Within r²SCAN with spin–orbit coupling, LaIr3B2 [P6/mmm] (r2SCAN structure) is found to have a ρλ along the a axis at constant λ of 25.8 ×10⁻¹⁶ Ω m², a ρλ along the c axis at constant λ of 11.4 ×10⁻¹⁶ Ω m² and a resistivity scaling figure of merit ρλ (constant-λ approximation, from orientation-averaged σ) of 18.2 ×10⁻¹⁶ Ω m².
costibite CoSbS (r2SCAN structure, axes a < b < c) was studied in r²SCAN with spin–orbit coupling (remark: its Fermi surface is small, so slight doping could change this greatly; it has a gap, or nearly one, in some functional, so may be no metal), where its ρλ along the a axis at constant λ equals 421 ×10⁻¹⁶ Ω m², its ρ₀λ product along b (constant mean free path approximation) equals 671 ×10⁻¹⁶ Ω m², its ρλ along the c axis at constant λ equals 571 ×10⁻¹⁶ Ω m² and its resistivity scaling figure of merit ρλ (constant-λ approximation, from orientation-averaged σ) equals 534 ×10⁻¹⁶ Ω m².
CrB-type ScSi was studied in r²SCAN with spin–orbit coupling (remark: not checked against measurements), where its ρλ along the a axis at constant λ equals 41.4 ×10⁻¹⁶ Ω m², its ρ₀λ product along b (constant mean free path approximation) equals 29.7 ×10⁻¹⁶ Ω m², its ρλ along the c axis at constant λ equals 6.97 ×10⁻¹⁶ Ω m² and its product of bulk resistivity and electron mean free path, averaged over current directions, with constant mean free path equals 14.9 ×10⁻¹⁶ Ω m².
PdSbSe [P213] (r2SCAN structure) was studied in r2SCAN, where its resistivity–mean free path product, constant-λ approximation equals 25.9 ×10⁻¹⁶ Ω m².
C15 SrPt2 (r2SCAN structure) was studied in HSE06, where its resistivity–mean free path product, constant-λ approximation equals 14.1 ×10⁻¹⁶ Ω m².
Within LAK, ZrBe5 [P6/mmm] (r2SCAN structure) is found to have a ρλ along the a axis at constant λ of 18.5 ×10⁻¹⁶ Ω m², a ρλ along the c axis at constant λ of 21.0 ×10⁻¹⁶ Ω m² and a resistivity scaling figure of merit ρλ (constant-λ approximation, from orientation-averaged σ) of 19.3 ×10⁻¹⁶ Ω m².
cubic LiRh2Ge [Fm-3m, #225] (r2SCAN structure) was studied in HSE06, where its resistivity–mean free path product, constant-λ approximation equals 11.0 ×10⁻¹⁶ Ω m².
hexagonal HfRhSn [P-62c, #190] (r2SCAN structure) was studied in PBEsol, where its ρλ along the a axis at constant λ equals 87.2 ×10⁻¹⁶ Ω m², its ρλ along the c axis at constant λ equals 16.5 ×10⁻¹⁶ Ω m² and its resistivity scaling figure of merit ρλ (constant-λ approximation, from orientation-averaged σ) equals 36.0 ×10⁻¹⁶ Ω m².